Simulation summary

A Si atom (bonded to 1 O at 1.67 Å and 3 Si at 2.35 to 2.37 Å; 4.4 Å from the defect's centre; 0.6 Å into the Si from the interface) at interstitial H (charge -1; 4.5 Å into the Si from the interface) in a stack of SiO2 on (110)-oriented Si was studied in r2SCAN ΔSCF on HSE06 geometries (remark: atoms' shifts narrowly missed their lab check; one small model of the interface; the frozen core made Si's shifts 12% too large in test molecules), where its core-level Si 2p binding-energy shift (relative to the same atom without the defect) equals -0.36 eV.
A Si atom (bonded to 4 C at 1.78 to 1.90 Å; bonded to the added C; 5.1 Å into the 4H-SiC from the interface) at interstitial C (charge 0; spin moment 2 μB; 6.4 Å into the 4H-SiC from the interface) in a stack of SiO2 on 4H-SiC(11-20) was studied in PBEsol ΔSCF on HSE06 geometries (remark: atoms' shifts narrowly missed their lab check; one small model of the interface; the mean of any spin-split line; the frozen core made Si's shifts 12% too large in test molecules), where its core-level Si 2p binding-energy shift (relative to the mean line inside the 4H-SiC without the defect) equals -0.33 eV.